1. monoclinic HfO2 (P21/c), vacancy of Hf next to a vacancy of O, charge -1, spin 1/2, on the O site with 3 Hf at a mean 2.08 Å, about C1 symmetry, nucleus: Hf with 7 O at 2.01 to 2.26 Å, 2.12 Å from the atom with the most spin: PBEsol on HSE06 geometries (remark: this charge is never the stable one; the isotropic part lacks core polarization) ¹⁷⁷Hf Fermi contact hyperfine interaction -19.6 MHz, ¹⁷⁷Hf dipolar HFC A_dip (A∥ = A_iso + 2A_dip) -0.55 MHz